DFT results

SevenNet-l3i5 (machine-learned potential) run on HfTiNi2Si2 [Amm2], +1.5% biaxial strain in the (001) plane (remark: doubtful: it relaxed to a cell whose proportions differ from the given one's by over 8%) finished: volume = 15 Å³/atom
DFT-r2SCAN run on Pt₆GeSi₂ [Fmmm, #69], +0.8% (001) biaxial strain finished: volume = 16 Å³/atom
DFT-r2SCAN run on Ba₄Zn₂PNAs₂ [Pm, #6], -1% (001) biaxial strain finished: volume = 29 Å³/atom
SevenNet-0 (machine-learned potential) run on RuCu3Al6 [P3m1] finished: volume = 15 Å³/atom